Computed values

[r2SCAN + T-matrix and Boltzmann transport] alpha-Ga2O3 in R-3c, Ga-site W, charge +3, no free-carrier scattering, 1e20 defects/cm³, 300 K, relaxation-time approximation (remark: this method missed its lab check on dopants that give free carriers; the defect's scattering is probably a little low): upper cutoff frequency for 50% of the cumulative phonon thermal conductivity = 2.2 THz, phonon mean free path at 50% cumulative thermal conductivity = 57 nm
[PBEsol (partly with r2SCAN force constants) + T-matrix and Boltzmann transport] ZnTe (zinc telluride), Zn-site P, charge +1, no free-carrier scattering, 1e20 defects/cm³, 300 K, relaxation-time approximation (remark: the same calculation in r2SCAN missed its lab check on dopants that give free carriers; the defect's scattering is probably a little low; from a small supercell, whose images affect the defect strongly): upper cutoff frequency for 50% of the cumulative phonon thermal conductivity = 1.2 THz, phonon mean free path at 50% cumulative thermal conductivity = 63 nm